Calculations on Cr solute at the fcc Rh Σ5 (001) twist grain boundary (substitutional at the most open Rh site, one solute per 0.72 nm²) with r2SCAN (remark: this method missed its lab check) yield a segregation energy from substitutional solution in bulk rhodium (negative when the solute is bound) of 0.10 eV.
Calculations on N on C's site with added H near the interface of nitrided SiO2 on the polar faces of 4H-SiC (depth 1.4 Å into 4H-SiC measured from interface 1, the (0001) Si face of 4H-SiC facing nitrided SiO₂) with HSE06 (remark: one site in one model; its depth differs with its charge; this method missed its lab check) yield an A_iso(29Si) of the atom with the highest spin population, q = +1 of -70.2 MHz.
With rev-vdW-DF2 with HSE06 band edges, we obtain for the Cuᵢ defect in ordered ZnSe₀.₂₅S₀.₇₅ (space group P-43m, no. 215) (atomically ordered alloy, each species in equilibrium with its pure elemental phase) (remark: a lower state may be missing; not checked against measurements) an energy of defect formation with the Fermi level at the gap centre of 1.47 eV and a most stable charge state with the Fermi level at midgap of 1 e.
Calculations on the Cl_P defect in cubic InP (space group F-43m, no. 216) (zero net charge, vacancy-interstitial-type complex with chlorine off-center, concentration 1x10^20 cm^-3) with HSE06 (partly with r2SCAN force constants) + T-matrix and Boltzmann transport (remark: the same calculation in r2SCAN missed its lab check; rough, as an atom is too loosely held to be harmonic) yield a kL (T = 300 K, boundary scattering length 20 nm) of 3.09 W m⁻¹ K⁻¹, a kL (T = 300 K, boundary scattering length 100 nm) of 5.34 W m⁻¹ K⁻¹ and a kL (T = 300 K, boundary scattering length 1000 nm) of 7.82 W m⁻¹ K⁻¹.
Calculations on an O atom (bonded to 3 In and 1 Ga; to 2 In and 1 Ga without the defect; 2.63 Å from the defect) at an O vacancy holding one H (charge +1; as H on metal; the missing O was bonded to 1 In, 2 Ga and 1 Zn; nearest metals Ga at 1.8 Å, Zn at 2.2 Å, In at 2.4 Å, Ga at 3.1 Å and Zn at 3.5 Å) in amorphous In-Ga-Zn oxide (In:Ga:Zn = 2:3:1) with HSE06 on r2SCAN geometries (remark: such values missed their lab check; a learned potential made the glass; includes a lasting rearrangement of the glass) yield a NQCC C_Q for ¹⁷O of -4.28 MHz.
With DD-r2SCAN, we obtain for the Mg_In–Mg_In center in bixbyite In₂O₃ (energetically preferred configuration in each charge state) (remark: the pair may not be bound; not checked against measurements) a defect relaxation volume in charge state -2 at EF = E_VBM of -6.2 Å3, a relaxation volume in charge state -2 with the Fermi level at the conduction band minimum of -17.6 Å3, a biaxial strain coefficient of the defect formation energy ((001) plane, tensile positive), lowest value over all orientations, charge state -2, Fermi energy at the valence-band edge of 69 meV/%, a max. slope of formation energy vs. (001) biaxial tensile strain across orientational variants of the defect, q = -2, EF = VBM of 74 meV/%, a rate of change of the formation energy with uniaxial-stress tensile strain along [110], q = -2, Fermi energy at the valence band edge, lowest value over orientations of 17 meV/% and an upper limit over orientations of the formation energy vs. tensile strain slope, uniaxial stress along [110], charge -2, Fermi energy at the valence band edge of 32 meV/%.
With rev-vdW-DF2//r2SCAN+rVV10, we obtain for the reaction O-Zr(C5H5)(NMe2)2* + H2 → O-ZrH(C5H5)(NMe2)* + HNMe2 (co-reactant's ligand exchange; following O-H* + ZrCp(NMe2)3 → O-Zr(C5H5)(NMe2)2* + HNMe2; the grafted Zr is bonded to one O of the surface) on α-cristobalite SiO₂(101) with a single-silanol density of 4.9 nm⁻² (calculated in a cell of 1.63 square nanometers) (remark: r2SCAN+rVV10 missed its lab check on barriers; includes a rearrangement after desorption) an overall energy barrier including desorption (largest rise from any state to a subsequent one) of 1.03 eV.
With LC-ωPBE-D3(BJ)/SMD//B3LYP-D4, we obtain for the aqueous cleavage of the Sn-O bond of Sn(OH)2F-OSn(OH)3 (a cluster model of SnO2) by HF2⁻ (3 further explicit waters, etchant at 1 mol/L, a path on which the metal first binds the new group) (remark: this method missed its lab check; includes the metal's uptake of water; the metal may hold too few waters; forms with a further bridge, which can be much lower, were left out) a G(reactant complex) − G(separated reactants) at 25 °C of -99.8 kJ/mol, an activation free energy ΔG‡ from the isolated reactants to TS1 at 25 °C (H transfer with formation of the Sn-F bond) of -81.5 kJ/mol, a relative Gibbs energy of intermediate 1 (bond intact, new group other than H2O on the metal center, 25 °C, separated reactants = 0) of -129.0 kJ/mol, a Gibbs energy change from the separated reactants to transition state 2 (formation of the Sn–F bond accompanied by hydrogen transfer) at 25 °C of -88.1 kJ/mol, a relative Gibbs energy ΔG of INT2 (bond uncleaved, incoming non-water group bound to the metal, 25 °C, separated reactants as zero) of -166.9 kJ/mol and a Gibbs energy of the third transition state relative to the separated reactants (Sn-O forms and Sn-O breaks, 25 °C) of -80.8 kJ/mol.
Calculations on a bilayer of GaSe-type GaInSe2 (Se-Ga-In-Se from the bottom) on ZrSe2 in AbC BaaB stacking (sites labeled bottom to top, uppercase for anions and lowercase for cations, strained to the same lattice parameter) with HSE06 on r2SCAN+rVV10 geometries (remark: not checked against measurements) yield a valence-band maximum (VBM) energy referenced to the upper vacuum level, at a fraction 0.18 of the path from Γ to K of -6.495 eV, a fraction of the VBM state localized on layer 1 from the bottom of 18 %, a fraction of the VBM state localized on layer 2 from the bottom of 82 %, a conduction band minimum at M relative to the top vacuum level of -5.302 eV, a projected weight of the lowest-energy conduction band state on layer 1 from the bottom of 99 % and a projected weight of the lowest-energy conduction band state on layer 2 from the bottom of 1 %.
Calculations on the antipolar Pbca phase of ZrO₂ with Pr substituted on 6.25% of the cation sites and 1.56% of the O sites vacant for charge compensation (0 GPa, Zr₃₀Pr₂O₆₃ quasirandom supercell, single configuration) with PBEsol (remark: not checked against measurements) yield a shortest pseudocubic lattice parameter of 5.049 angstrom, a length of the middle pseudocubic axis of 5.111 angstrom and a longest pseudocubic lattice parameter of 5.271 angstrom.
Calculations on Ir randomly substituted for W in W (space group Im-3m, no. 229) (defect-to-lattice-site ratio 3.0:100, frozen ions, orientationally averaged) with PBEsol + Kubo-Greenwood yield a residual electrical resistivity of 16.3 micro-ohm cm and a ratio of residual resistivity ρ0 to defect content of 5.4 μΩ cm per % of sites.
Calculations on the gas-phase insertion SiCl(CH3)3 + GeH2 → CH3GeH2SiCl(CH3)CH3 with ωB97X-D3(BJ) yield a Hirshfeld charge on Si in the product of 0.29 e and a Hirshfeld charge on Ge in the product of 0.20 e.
With LAK on r2SCAN geometries, we obtain for an In atom (bonded to 5 O at 2.03 to 2.49 Å) in amorphous In-Ga oxide (In:Ga = 1:1) (defect-free, quenched sample 7) (remark: such values missed their lab check, which had only other elements; a learned potential made the glass) an indium-115 quadrupolar coupling C_Q of 252 MHz.
With r2SCAN+rVV10 on rev-vdW-DF2 geometries, we obtain for an ordered monolayer of the phosphonic acid C2H7O3P (R-PO(OH)2 → RPO3H* + ½ H2, R = ethyl) on clean gold (111) surface (surface density 3.43 molecules per nm², 1 in each cell) (remark: this kind of calculation missed its lab check; such changes were mostly too negative; without the herringbone reconstruction) a work function change upon coating of -0.72 eV.
Calculations on an ordered monolayer of the phosphonic acid C6H6F9O3P (R-PO(OH)2 → RPO3H* + H*, R = 1H,1H,2H,2H-perfluorohexyl, H* on a surface anion) on adsorbate-free wurtzite-structure ZnO(10-10) (surface density 1.99 molecules per nm², 1 in each cell) with optB88-vdW on rev-vdW-DF2 geometries (remark: this kind of calculation missed its lab check; such changes were mostly too negative) yield a coating-induced vacuum level shift without band bending of -0.18 eV.
Calculations on the Σ7 (0001) twist grain boundary in hcp Hf with r2SCAN (remark: this method missed its lab check; may include another fault beside the boundary) yield a grain boundary formation energy of 0.464 J/m^2 and an excess volume divided by interface area, δV of 0.11 angstrom.